First-principles data

Compound & Space group & System & Theory & Remark & Surface energy per unit area [J m-2] & expt. \\
\hline
NbRu$_2$Al & P4/mmm, #123 & (110) face, 4.3 Å film & CHGNet 0.3.0 (machine-learned potential) & - & 1.3 & - \\
WCu$_5$ & P6$_3$22, #182 & (10-10) face, 11.6 Å film & EAM (force field) & - & 2.0 & - \\
hcp metallic silver & P6$_3$/mmc, #194 & (0001) face, 18.8 Å film & MEAM (force field) & - & 0.8 & Ag (Fm-3m): mean surface energy = 1.14 J/m² \\
B2 RuAl & Pm-3m & (110) surface, 10.6 Å film & PET-OMat-S (machine-learned potential) & - & 2.1 & - \\
Hf2ZrCN2 & I4mm & (110) surface, 9.1 Å film & DFT-PBEsol & - & 1.7 & - \\
TiAl$_2$N$_3$ & Pmmn, #59 & (010) face, 4.1 Å film & PET-OMAD-S (machine-learned potential) & - & 1.5 & - \\
wurtzite zinc monosulfide & - & (10-10) face, 6.6 Å film & DFT-r2SCAN & - & 0.5 & - \\
Nb$_2$SiC & P4/mmm, #123 & (110) face, 9.7 Å film & optB88-vdW & doubtful: it includes the strain energy of another functional's geometry & 0.5 & - \\
InAlSb$_2$ & R3m, #160 & (11-20) face, 4.5 Å film & PET-MAD-S 1.6+D3(BJ) (machine-learned potential) & - & 0.6 & - \\
bcc elemental iron & - & (001) face, 9.9 Å film & DFT-PBE & - & 2.5 & Fe (α (bcc), Im-3m): mean surface energy = 2.2 J/m² \\
Co$_2$AlSi$_2$ & P-3m1, #164 & (10-10) face, 10.2 Å film & MACE-MPA-0 (machine-learned potential) & - & 2.1 & - \\
Ti$_2$NbAl$_3$ & P-3m1, #164 & (10-10) face, 7.8 Å film & DFT-PBE & doubtful: it includes the strain energy of another functional's geometry & 1.9 & - \\